Simulation summary

r2SCAN meta-GGA predicts that CaCuZn2 (space group Cmcm) has an absorptive part of the interband relative permittivity at 3 eV of 12 and an absorptive part of the interband relative permittivity at 5 eV of 2.8.
r2SCAN meta-GGA gives ScFe2BP (space group I4mm) an absorptive part of the interband relative permittivity at 0.5 eV of 40, an absorptive part of the interband relative permittivity at 0.75 eV of 32, an absorptive part of the interband relative permittivity at 1 eV of 28, an absorptive part of the interband relative permittivity at 1.25 eV of 27, an absorptive part of the interband relative permittivity at 1.5 eV of 23 and an absorptive part of the interband relative permittivity at 2 eV of 18.
r2SCAN meta-GGA predicts that LuFeC2 (space group Amm2) has an absorptive part of the interband relative permittivity at 0.5 eV of 20, an absorptive part of the interband relative permittivity at 0.75 eV of 7.1, an absorptive part of the interband relative permittivity at 1 eV of 6.6, an absorptive part of the interband relative permittivity at 1.25 eV of 8.5, an absorptive part of the interband relative permittivity at 1.5 eV of 11 and an absorptive part of the interband relative permittivity at 2 eV of 13.
r²SCAN+rVV10 predicts that CaAgBi2 (space group P4/mmm) has an absorptive part of the interband relative permittivity at 3 eV of 8.0 and an absorptive part of the interband relative permittivity at 5 eV of 5.8.
r2SCAN meta-GGA predicts that cubic LuCu5 has an absorptive part of the interband relative permittivity at 0.5 eV of 167, an absorptive part of the interband relative permittivity at 0.75 eV of 62, an absorptive part of the interband relative permittivity at 1 eV of 21, an absorptive part of the interband relative permittivity at 1.25 eV of 11, an absorptive part of the interband relative permittivity at 1.5 eV of 12 and an absorptive part of the interband relative permittivity at 2 eV of 22.
r2SCAN meta-GGA gives TaPtGa (space group P63/mmc) an absorptive part of the interband relative permittivity at 3 eV of 17 and an absorptive part of the interband relative permittivity at 5 eV of 9.9.
r2SCAN meta-GGA gives CaCu2ZnGa (space group Imm2) an absorptive part of the interband relative permittivity at 0.5 eV of 61, an absorptive part of the interband relative permittivity at 0.75 eV of 55, an absorptive part of the interband relative permittivity at 1 eV of 35, an absorptive part of the interband relative permittivity at 1.25 eV of 29, an absorptive part of the interband relative permittivity at 1.5 eV of 22 and an absorptive part of the interband relative permittivity at 2 eV of 13.
r2SCAN meta-GGA gives Zr5Pb3Sb (space group P63/mcm) an absorptive part of the interband relative permittivity at 3 eV of 18 and an absorptive part of the interband relative permittivity at 5 eV of 12.
r2SCAN meta-GGA predicts that Zr4Rh3Ir (space group I4/mmm) has an absorptive part of the interband relative permittivity at 0.5 eV of 71, an absorptive part of the interband relative permittivity at 0.75 eV of 38, an absorptive part of the interband relative permittivity at 1 eV of 26, an absorptive part of the interband relative permittivity at 1.25 eV of 18, an absorptive part of the interband relative permittivity at 1.5 eV of 12 and an absorptive part of the interband relative permittivity at 2 eV of 9.6.
r2SCAN meta-GGA predicts that Ba9Pb3N2 (space group P-3m1) has an absorptive part of the interband relative permittivity at 0.5 eV of 12, an absorptive part of the interband relative permittivity at 0.75 eV of 12, an absorptive part of the interband relative permittivity at 1 eV of 12, an absorptive part of the interband relative permittivity at 1.25 eV of 11, an absorptive part of the interband relative permittivity at 1.5 eV of 11 and an absorptive part of the interband relative permittivity at 2 eV of 19.
r2SCAN meta-GGA predicts that Ca2Pt4CuGa3 (space group P-4m2) has an absorptive part of the interband relative permittivity at 0.5 eV of 95, an absorptive part of the interband relative permittivity at 0.75 eV of 52, an absorptive part of the interband relative permittivity at 1 eV of 37, an absorptive part of the interband relative permittivity at 1.25 eV of 31, an absorptive part of the interband relative permittivity at 1.5 eV of 26 and an absorptive part of the interband relative permittivity at 2 eV of 17.
r2SCAN meta-GGA predicts that Zr2RhGa3 (space group Cm) has an absorptive part of the interband relative permittivity at 0.5 eV of 79, an absorptive part of the interband relative permittivity at 0.75 eV of 43, an absorptive part of the interband relative permittivity at 1 eV of 34, an absorptive part of the interband relative permittivity at 1.25 eV of 25, an absorptive part of the interband relative permittivity at 1.5 eV of 22 and an absorptive part of the interband relative permittivity at 2 eV of 18.